Computed values

RuHfSr$_{2}$O$_{6}$ (I4/m, tetragonal)
functional: r²SCAN
saturation magnetization: 0.18 T
spin polarization ratio at the Fermi level: -100 %